Computed values

r²SCAN+rVV10 gives C17H11NO4 in P-1, No. 2 a number of 2p electrons per carbon atom in filled states of 2.7, a centre of gravity of the occupied C 2p states with respect to the top of the valence band of -4.55 eV, a number of 1s electrons per hydrogen atom in filled states of 0.7, a centre of gravity of the occupied H 1s states with respect to the top of the valence band of -5.12 eV, a number of 2p electrons per oxygen atom in filled states of 4.5 and a centre of gravity of the occupied O 2p states with respect to the top of the valence band of -3.07 eV. DFT (r2SCAN) predicts that Ga2Pt8Fe in C2/m, No. 12 has a site-projected magnetic moment of Fe of 3.47 Bohr magnetons.